Computed values

Hf2Co2Ir2GaAl(1 0 0) slab (P-4m2), HfCoIrAl termination above HfCoIrGa and, on the other side, HfCoIrGa termination above HfCoIrAl by DFT-r2SCAN => mean surface energy 2.18 J/m², mean tensile surface stress averaged over directions 3.8 N/m
AgAlTeSe (I212121), Mn on Al's site by DFT-HSE06 => transition level above valence band (0/-1) 0.46 eV, transition level below conduction band (0/-1) 1.61 eV
Ba2BiCu2S5(0 0 1) slab (C2/m), a half-occupied layer of Bi termination above S by DFT-r2SCAN => tensile surface stress averaged over directions -0.5 N/m
Ag2MnAlSe4(1 1 0) slab (I-4), a half-occupied layer of Se termination above AgAl by r²SCAN+rVV10 => work function 5.74 eV
Sr3CaIr2O9(1 0 0) slab (P21/c), O termination above Sr, O, O, Ir, O and SrO by DFT-r2SCAN => work function 4.04 eV
Mg4Rh7P6 (Im-3m), (110) surface, ending in half a plane of Rh over 2 P and, on the other side, ending in half a plane of Rh over Mg2RhP2 by DFT-r2SCAN => mean surface energy 1.66 J/m², mean tensile surface stress averaged over directions 1.3 N/m
Ba3Al2Ge2 (Immm), neutral barium monovacancy, Wyckoff position 4j (0.5, 0, 0.18), Ba-rich limit by DFT-r2SCAN => defect formation energy 2.04 eV
cubic Laves phase LuAl2 (Fd-3m), (110) surface, ending in half a plane of Al over LuAl by DFT-r2SCAN => outer atoms move out from slab middle (Al) -0.15 Å
Cu2MnAl Heusler alloy, silicon dissolved at low concentration by DFT-r2SCAN (remark: it replaces Al; with a chemical potential of -0.54 eV for the replaced atom) => heat of solution from its element 0.03 eV
HfO2 (P21/c), F migration by the vacancy mechanism, monoclinic, on O's site, paired with a vacancy of O, charge +3 by DFT-HSE06 (remark: The guest and the vacancy have formal charges of one sign, so they may repel, and be kept together only by the definition) => migration barrier (within the (1 0 0) plane) 1.46 eV, top of the highest hop in which the guest moves 0.81 eV
stannite-type copper cobalt tin selenide(0 0 1) slab, a half-occupied layer of Cu termination above 2 Se, from the bulk band edges by DFT-HSE06 => ionization potential 5.42 eV
CaPtSi(0 0 1) slab (P21/c), Si termination above Ca by DFT-r2SCAN => outer atoms move out from slab middle (Si) -0.04 Å
Sr4HfO6 (R-3c), (11-20) surface, ending in 2 Sr over 2 O, from the bulk band edges by DFT-r2SCAN => ionization potential 4.11 eV
BaNbSbO6 (P-31c), Sb vacancy by r²SCAN with HSE06 band edges => transition level above valence band (0/-1) 2.23 eV, transition level below conduction band (0/-1) 1.98 eV, transition level above valence band (-1/-2) 2.68 eV, transition level below conduction band (-1/-2) 1.53 eV, transition level above valence band (-2/-3) 3.21 eV, transition level below conduction band (-2/-3) 1.00 eV
AgInSeS(1 1 0) slab (Cc), Ag termination above Se, from the bulk band edges by DFT-HSE06 => ionization potential 6.10 eV
Sr3CaFe4O12 (Amm2) by DFT-r2SCAN => net moment 0.77 μB per atom